First-principles data

According to AM05, a neutral germanium vacancy (next to 2 Ge and 2 Si) in orthorhombic GeSi₂ in Fmmm (60-atom host supercell) has a calculated energy gap between occupied and unoccupied states of 0.000 eV.
At the HSE level, a neutral indium vacancy (next to 1 P and 3 Sb) in orthorhombic In₂PSb in Ima2 (32-atom host supercell) (remark: doubtful) shows a calculated energy gap between occupied and unoccupied states of 0.000 eV.
According to GGA-PBEsol, triclinic Sn₃Ge₆Si₁₄P in P1 (middle dopant–dopant configuration) has a calculated energy gap between occupied and unoccupied states of 0.000 eV.
According to GAM, a neutral As-on-Al antisite (next to 3 As and 1 Sb) in Al6As5Sb in C222 (24-atom cell) has a calculated energy gap between occupied and unoccupied states of 0.052 eV.
According to HSE06+D3(BJ), tellurium substituting for bromine in orthorhombic Sc₂S₂BrI in Pmm2 (1 of 4 replaced) has a calculated energy gap between occupied and unoccupied states of 1.276 eV, a M_tot per cell of 1 μB and a largest atomic spin magnetic moment of 0.569 μB.
According to HSE, silicon substituting for antimony in hexagonal CsSnSb in P6₃mc (1 of 8 replaced) has a calculated energy gap between occupied and unoccupied states of 0.000 eV, a M_tot per cell of 1 μB and a largest atomic spin magnetic moment of 0.122 μB.
According to WC, rhombohedral Ba₃NiO₄ in R3̄c has a calculated energy gap between occupied and unoccupied states of 0.528 eV.
According to SCAN0, a neutral indium vacancy (site 5 of 6) in monoclinic In₆AlP₄As₃ in Cm (42-atom host supercell) has a calculated energy gap between occupied and unoccupied states of 0.000 eV.
At the PBE0 level, titanium substituting for zirconium in orthorhombic ZrPdSi in Pnma (1 of 8 replaced) (remark: doubtful: the cell isn't fully relaxed) shows a calculated energy gap between occupied and unoccupied states of 0.000 eV.
According to PBE0+SOC, a neutral selenium vacancy (next to 5 Pb and 1 Sn) in tetragonal Pb₃SnSe₄ in I4/mmm (32-atom host supercell) has a calculated energy gap between occupied and unoccupied states of 0.000 eV.
At the GGA-PBEsol level, arsenic substituting for sulfur (site 3 of 4) in orthorhombic PbCd₇S₈ in Amm2 (6.25% As substitution) shows a calculated energy gap between occupied and unoccupied states of 0.000 eV.
According to PBEsol+D3(BJ), phosphorus substituting for sulfur in rhombohedral HgCdSTe in R3m (1 of 7 replaced) has a calculated energy gap between occupied and unoccupied states of 0.000 eV.